Simulation summary

With HSE06+D3, we obtain for monoclinic Al₂S₂ClBr (#8) a lowest zone-center optical phonon frequency (negative if imaginary) of 51.46 cm^-1.
Calculations on monoclinic LaLuSi₂O₇ (#5) with PBEsol yield a lowest zone-center optical phonon frequency (negative if imaginary) of 60.71 cm^-1, a mean clamped-ion dielectric constant of 3.420 and a directionally averaged long-wavelength refractive index of 1.849.
With PBEsol, we obtain for rhombohedral LuTiN₂ (#166) (at the lattice parameters of YTiN₂) a lowest zone-center optical phonon frequency (negative if imaginary) of 146.6 cm^-1, a phonon-limited in-plane resistivity ρab at 300 K of 23.41 μΩ·cm, a phonon contribution to the c-axis resistivity at 300 K of 19.02 μΩ·cm, a λe-ph of 0.522 and an electron mean free path at 300 K of 5.062 nm.
With PBEsol, we obtain for tetragonal CaAuPtGe₂ (#119) a lowest zone-center optical phonon frequency (negative if imaginary) of -29.18 cm^-1.
With SG4, we obtain for tetragonal Hg₂SnSiAs₄ (#82) (+2% biaxial strain in (001), no Poisson relaxation) a lowest zone-center optical phonon frequency (negative if imaginary) of 23.28 cm^-1.
Calculations on hexagonal Ti₂Se (#194) (biaxially strained by -3.6% in the (0001) plane) with r²SCAN yield a lowest zone-center optical phonon frequency (negative if imaginary) of 98.68 cm^-1.
Calculations on tetragonal YPt₅Te (#123) with PBEsol yield a lowest zone-center optical phonon frequency (negative if imaginary) of 75.57 cm^-1, a phonon-limited in-plane resistivity ρab at 300 K of 30.45 μΩ·cm, a phonon contribution to the c-axis resistivity at 300 K of 27.59 μΩ·cm, a λe-ph of 0.384 and an electron mean free path at 300 K of 7.238 nm.
Calculations on cubic Ru₄Zn₃NiP₄ (#215) with r²SCAN yield a lowest zone-center optical phonon frequency (negative if imaginary) of 88.26 cm^-1.
With r²SCAN, we obtain for delafossite PdCoO₂ (biaxially strained by -1.6% in the (10-10) plane) a lowest zone-center optical phonon frequency (negative if imaginary) of 164.2 cm^-1.
Calculations on monoclinic In₂Ga₃As₄Sb (#8) with PBEsol yield a lowest zone-center optical phonon frequency (negative if imaginary) of 46.78 cm^-1.
With r²SCAN+D3(BJ), we obtain for hexagonal krypton (#194) a lowest zone-center optical phonon frequency (negative if imaginary) of 23.79 cm^-1.
Calculations on cubic PdSn₂ (#225) with PBEsol yield a lowest zone-center optical phonon frequency (negative if imaginary) of 130.4 cm^-1.
With r²SCAN, we obtain for orthorhombic Ti₂VSi₃ (#38) a lowest zone-center optical phonon frequency (negative if imaginary) of 157.7 cm^-1.
Calculations on orthorhombic GdPdZn₂Al (#44) with MACE-MPA-0 (machine-learned potential) yield a lowest zone-center optical phonon frequency (negative if imaginary) of 65.80 cm^-1.
With SevenNet-l3i5 (machine-learned potential), we obtain for rhombohedral AgRhS₂ (#166) a lowest zone-center optical phonon frequency (negative if imaginary) of 52.76 cm^-1.
With r²SCAN, we obtain for tetragonal AlBAs₂ (#115) (biaxially strained by -3% in the (100) plane) a lowest zone-center optical phonon frequency (negative if imaginary) of 74.95 cm^-1, a mean κ_lat (T = 300 K) of 49.23 W/m-K, a lattice thermal conductivity perpendicular to the c axis at 300 K of 59.31 W/m-K, a κL along the c axis at 300 K of 29.07 W/m-K and a mean phonon thermal conductivity κph at 300 K, excluding phonon-isotope scattering of 50.06 W/m-K.